Calculated properties

formula & case & functional & remark & encounter complex energy relative to the infinitely separated molecule and glass [eV] \\
\hline
amorphous-phase Y$_2$Si$_2$O$_7$ & reaction Si-O + HF → Si-F + H-O of one molecule with one Si-O bond, at one 1.57 Å bond of the attacked SiO4 unit, selected for low transition-state energy, the leaving O bound to 1 Si and 2 Y at 125° and 140° from the bond & r2SCAN on r2SCAN+rVV10 geometries & not checked against measurements; a learned potential made the glass; other bonds change too; the search is unsure in glasses with a metal & -0.08 \\